DFT results

According to DFT (r2SCAN), La2ZnPtO6 (space group P21/c) (at 600 K) has a lattice thermal conductivity of 2.2 W/(m K), an isotopically pure lattice thermal conductivity of 2.2 W/(m K), a lattice thermal conductivity in 100 nm grains of 1.9 W/(m K), a lattice thermal diffusivity of 0.72 mm²/s, an isochoric heat capacity of 3.10 MJ/(m³ K) and a heat capacity weighted anharmonic linewidth percent of frequency of 6.5.

At the r²SCAN+U level, AgCo2F6 (space group P-1) (at 300 K) shows a lattice thermal conductivity (a) of 2.4 W/(m K), a lattice thermal conductivity (b) of 3.6 W/(m K) and a lattice thermal conductivity (c) of 3.9 W/(m K).

At the DFT (r2SCAN) level, tetragonal Ca₂Mg₂GeSi (space group P4mm, No. 99) (calculated at 300 K) shows a lattice thermal conductivity of 4.6 W/(m K), an isotopically pure lattice thermal conductivity of 4.8 W/(m K), a lattice thermal conductivity in 100 nm grains of 3.4 W/(m K), a lattice thermal diffusivity of 2.8 mm²/s, an isochoric heat capacity of 1.64 MJ/(m³ K) and a heat capacity weighted anharmonic linewidth percent of frequency of 1.2.

At the r²SCAN+rVV10 level, NaAlTe2 (space group I4/mcm) (at 300 K) shows a lattice thermal conductivity of 1.0 W/(m K), an isotopically pure lattice thermal conductivity of 1.0 W/(m K), a lattice thermal conductivity in 100 nm grains of 0.90 W/(m K), a lattice thermal diffusivity of 0.74 mm²/s, an isochoric heat capacity of 1.37 MJ/(m³ K) and a heat capacity weighted anharmonic linewidth percent of frequency of 6.8.

According to r²SCAN+rVV10, monoclinic Sr₅SnSe₆ (space group C2/m, No. 12) (calculated at 300 K) has a lattice thermal conductivity of 3.2 W/(m K), an isotopically pure lattice thermal conductivity of 3.3 W/(m K), a lattice thermal conductivity in 100 nm grains of 2.5 W/(m K), a lattice thermal diffusivity of 2.4 mm²/s, an isochoric heat capacity of 1.35 MJ/(m³ K) and a heat capacity weighted anharmonic linewidth percent of frequency of 3.2.

At the r²SCAN+U level, tetragonal Mg₃₀ZnFeO₃₂ (space group P4/mmm, No. 123) (calculated at 600 K) shows a lattice thermal conductivity (a) of 13 W/(m K), a lattice thermal conductivity (b) of 13 W/(m K) and a lattice thermal conductivity (c) of 14 W/(m K).

According to DFT (r2SCAN), tetragonal Zr₂Pt₂AlBi (space group I4̄2d, No. 122) (calculated at 600 K) has a lattice thermal conductivity of 4.8 W/(m K), an isotopically pure lattice thermal conductivity of 4.8 W/(m K), a lattice thermal conductivity in 100 nm grains of 2.8 W/(m K), a lattice thermal diffusivity of 2.5 mm²/s, an isochoric heat capacity of 1.90 MJ/(m³ K) and a heat capacity weighted anharmonic linewidth percent of frequency of 1.4.

According to r²SCAN+rVV10, orthorhombic Rb₂PdTe₂ (space group Immm, No. 71) (calculated at 300 K) has a lattice thermal conductivity of 1.7 W/(m K), an isotopically pure lattice thermal conductivity of 1.7 W/(m K), a lattice thermal conductivity in 100 nm grains of 1.3 W/(m K), a lattice thermal diffusivity of 1.5 mm²/s, an isochoric heat capacity of 1.17 MJ/(m³ K) and a heat capacity weighted anharmonic linewidth percent of frequency of 2.7.

According to DFT (r2SCAN), Na2Ho2B2TeO10 (space group P21/c) (at 600 K) has a lattice thermal conductivity of 1.9 W/(m K), an isotopically pure lattice thermal conductivity of 1.9 W/(m K), a lattice thermal conductivity in 100 nm grains of 1.6 W/(m K), a lattice thermal diffusivity of 0.62 mm²/s, an isochoric heat capacity of 3.07 MJ/(m³ K) and a heat capacity weighted anharmonic linewidth percent of frequency of 5.4.

At the DFT (r2SCAN) level, orthorhombic Ag₂SnGeS₄ (space group Pmn2₁, No. 31) (calculated at 300 K) shows a lattice thermal conductivity of 0.80 W/(m K), an isotopically pure lattice thermal conductivity of 0.80 W/(m K), a lattice thermal conductivity in 100 nm grains of 0.60 W/(m K), a lattice thermal diffusivity of 0.49 mm²/s, an isochoric heat capacity of 1.64 MJ/(m³ K) and a heat capacity weighted anharmonic linewidth percent of frequency of 6.0.

According to r²SCAN+U, NdFeO3 (space group Pnma) (at 300 K) has a lattice thermal conductivity (a) of 5.2 W/(m K), a lattice thermal conductivity (b) of 6.6 W/(m K) and a lattice thermal conductivity (c) of 6.5 W/(m K).

According to DFT (r2SCAN), rhombohedral ScRhF₆ (space group R3̄, No. 148) (calculated at 600 K) has a lattice thermal conductivity of 4.1 W/(m K), an isotopically pure lattice thermal conductivity of 4.1 W/(m K), a lattice thermal conductivity in 100 nm grains of 3.6 W/(m K), a lattice thermal diffusivity of 1.4 mm²/s, an isochoric heat capacity of 2.96 MJ/(m³ K) and a heat capacity weighted anharmonic linewidth percent of frequency of 5.1.